DFT results

Within r²SCAN with HSE06 band edges, SrSi on Si(001) (remark: this method failed its lab check) is found to have a Schottky barrier to the conduction band of 0.39 eV and a Schottky barrier to the valence band of 0.73 eV.

Within r²SCAN with HSE06 band edges, the AlSb(001)/WRh₃ interface (remark: this method failed its lab check) is found to have a Schottky barrier to the conduction band of 1.14 eV and a Schottky barrier to the valence band of 0.43 eV.

Within r²SCAN+rVV10 with HSE06 band edges, Cu(111) in contact with ZnTiO₃(10−14) is found to have a Schottky barrier to the conduction band of 1.59 eV.

Within r²SCAN with hybrid band edges, the Lu₀.₇Mg₀.₃O₁.₃₅/4H-SiC insulator-semiconductor interface (remark: a learned potential made the glass; this method failed a lab check: barrier for electrons) is found to have an electron barrier height of -0.01 eV.

the Si(001)/VSi₂ interface, with interfacial Ag was studied in r²SCAN with HSE06 band edges (remark: this method failed its lab check), where its Schottky barrier to the conduction band equals 0.60 eV and its Schottky barrier to the valence band equals 0.52 eV.

the 6H-SiC(000-1)/YB₂ interface was studied in r²SCAN with HSE06 band edges (remark: this method failed its lab check), where its Schottky barrier to the conduction band equals 1.92 eV and its Schottky barrier to the valence band equals 0.99 eV.

Within r²SCAN+rVV10 with HSE06 band edges, ML MoSi₂N₄ contacted by W(110) (remark: this method failed a lab check: a barrier's change between two contacts, against spectra) is found to have a Schottky barrier to the conduction band of 0.46 eV and a Schottky barrier to the valence band of 1.917 eV.

Within r²SCAN with HSE06 band edges, Fe3Si on Si(001), with segregated As (remark: this method failed its lab check) is found to have a Schottky barrier to the conduction band of 0.37 eV and a Schottky barrier to the valence band of 0.74 eV.